Computed values

| Compound | Case | Theory | Remark | Result |
|---|---|---|---|---|
| amorphous oxide with a metal composition of In:Ga:Zn = 3:2:1 | O atom (bonded to 2 In, 1 Ga and 1 Zn; 3.58 Å from the defect) at an O vacancy (charge +2; the missing O was bonded to 1 In, 2 Ga and 1 Zn; nearest metals Zn at 2.4 Å, Ga at 2.5 Å, In at 2.8 Å, Ga at 2.9 Å and Ga at 3.5 Å) | r2SCAN | such values missed their lab check; a learned potential made the glass; the sign means little, as η is near 1 | ¹⁷O C_Q 2.18 MHz; quadrupolar asymmetry parameter η<sub>Q</sub> 0.94 |
| a-Ga-Zn-O (cation ratio Ga:Zn = 1:2) | O atom (bonded to 2 Ga and 1 Zn at 1.82 to 2.02 Å), melt-quench model no. 7, without defects | r2SCAN | such values missed their lab check; a learned potential made the glass | ¹⁷O C_Q 5.39 MHz; quadrupolar asymmetry parameter η<sub>Q</sub> 0.51 |
| a-Ga-Zn-O (cation ratio Ga:Zn = 2:1) | O atom (bonded to 2 Ga and 1 Zn; 3.40 Å from the defect) at interstitial H (charge +1; as a hydroxyl; nearest metals Zn at 2.4 Å, Ga at 2.4 Å, Ga at 2.6 Å, Zn at 2.6 Å and Ga at 2.8 Å) | HSE06 on r2SCAN geometries | such values missed their lab check; a learned potential made the glass; includes a lasting rearrangement of the glass | ¹⁷O C_Q 5.22 MHz |
| a-In-Zn-O (cation ratio In:Zn = 2:1) | O atom (bonded to 2 In and 2 Zn at 1.99 to 2.20 Å), melt-quench model no. 5, without defects | r2SCAN | such values missed their lab check; a learned potential made the glass | ¹⁷O C_Q 3.89 MHz; quadrupolar asymmetry parameter η<sub>Q</sub> 0.15 |
| a-In-Ga-O (cation ratio In:Ga = 1:2) | O atom (bonded to 2 In and 1 Ga at 1.80 to 2.31 Å), melt-quench model no. 8, without defects | HSE06 on r2SCAN geometries | such values missed their lab check; a learned potential made the glass | ¹⁷O C_Q 5.04 MHz |
| a-In-Ga-O (cation ratio In:Ga = 2:1) | O atom (bonded to 3 In; 2.94 Å from the defect) at an O vacancy (charge 0; the missing O was bonded to 2 In and 1 Ga; nearest metals In at 1.6 Å, Ga at 1.7 Å, In at 2.6 Å, In at 3.3 Å and In at 3.6 Å) | r2SCAN | such values missed their lab check; a learned potential made the glass | ¹⁷O C_Q 5.61 MHz; quadrupolar asymmetry parameter η<sub>Q</sub> 0.41 |
| amorphous oxide with a metal composition of In:Ga:Zn = 1:4:1 | O atom (bonded to 1 In, 1 Ga and 1 Zn; 3.36 Å from the defect) at interstitial H (charge +1; as a hydroxyl; nearest metals Ga at 2.3 Å, In at 2.8 Å, Ga at 3.0 Å, Zn at 3.1 Å and Ga at 3.2 Å) | r2SCAN | such values missed their lab check; a learned potential made the glass; includes a lasting rearrangement of the glass | ¹⁷O C_Q 4.32 MHz; quadrupolar asymmetry parameter η<sub>Q</sub> 0.70 |
| amorphous oxide with a metal composition of In:Ga:Zn = 2:3:1 | O atom (bonded to 1 In and 2 Ga at 1.85 to 2.15 Å), melt-quench model no. 5, without defects | r2SCAN | such values missed their lab check; a learned potential made the glass | ¹⁷O C_Q 5.62 MHz; quadrupolar asymmetry parameter η<sub>Q</sub> 0.72 |
| non-crystalline Ga<sub>2</sub>O<sub>3</sub> | O atom (of a hydroxyl; neighbours Ga at 2.05 Å (which has 6 O), Ga at 2.12 Å (5 O), Ga at 2.19 Å (5 O); H at 0.979 Å; 0.98 Å from the defect) at interstitial H (charge +1; as a hydroxyl; nearest metals Ga at 2.5 Å, Ga at 2.5 Å, Ga at 2.6 Å, Ga at 2.8 Å and Ga at 2.8 Å) | HSE06 on r2SCAN geometries | such values missed their lab check; a learned potential made the glass | ¹⁷O C_Q -5.13 MHz; quadrupolar asymmetry parameter η<sub>Q</sub> 0.21 |
| amorphous oxide with a metal composition of In:Ga:Zn = 2:1:3 | O atom (bonded to 1 In, 1 Ga and 2 Zn; 2.41 Å from the defect) at an O vacancy holding one H (charge -1; as H on metal; the missing O was bonded to 2 In, 1 Ga and 1 Zn; nearest metals In at 1.8 Å, In at 2.2 Å, Ga at 2.4 Å, Zn at 2.8 Å and Zn at 3.4 Å) | r2SCAN | such values missed their lab check; a learned potential made the glass; it may ionize in a larger cell; metals trap two of the electrons, and in HSE06 such forms are almost never as stable as charge +1; includes a lasting rearrangement of the glass | ¹⁷O C_Q -1.79 MHz; quadrupolar asymmetry parameter η<sub>Q</sub> 0.42 |
| a-In-Ga-O (cation ratio In:Ga = 1:5) | O atom (bonded to 1 In and 2 Ga; 3.97 Å from the defect) at interstitial H (charge +1; as a hydroxyl; nearest metals Ga at 2.4 Å, Ga at 2.5 Å, In at 2.5 Å, Ga at 2.7 Å and Ga at 3.3 Å) | r2SCAN | such values missed their lab check; a learned potential made the glass | ¹⁷O C_Q 6.02 MHz; quadrupolar asymmetry parameter η<sub>Q</sub> 0.31 |
| amorphous In-Ga-Zn oxide (In:Ga:Zn = 4:1:1) | O atom (neighbours Zn at 1.96 Å (which has 5 O), In at 2.04 Å (5 O), In at 2.06 Å (6 O); 3.15 Å from the defect) at an O vacancy holding one H (charge -1; as H on metal; the missing O was bonded to 3 In; nearest metals In at 1.4 Å, In at 2.2 Å, In at 2.6 Å, In at 3.6 Å and Ga at 3.8 Å) | LAK on r2SCAN geometries | such values missed their lab check; a learned potential made the glass; metals trap two of the electrons, and in HSE06 such forms are almost never as stable as charge +1; includes a lasting rearrangement of the glass | ¹⁷O C_Q 5.04 MHz; quadrupolar asymmetry parameter η<sub>Q</sub> 0.28 |